Computed values

formula, space group, case, theory, remark, result
Ru-Co-Pt-Al compound Ru₂CoPtAl₄, P4/mmm, "(110) face, film thickness 4.2 Å", r2SCAN, doubtful: it includes the strain energy of another functional's geometry, surface energy 2.19 J/m²
NbW2, P-3m1, -, PBEsol, -, volume 16.2 Å³ per atom